Computed values

According to PET-OMat-S (machine-learned potential), ordered Cd$_{0.25}$Hg$_{0.75}$S [P$\bar{4}$3m] has an energy of mixing from CdS and HgS in the F-43m structure of 2.272 meV/atom.

At the Stillinger-Weber (force field) level, ordered Cd$_{0.5}$Hg$_{0.5}$S [P$\bar{4}$m2] shows an energy of mixing from CdS and HgS in the F-43m structure of 0.052 meV/atom.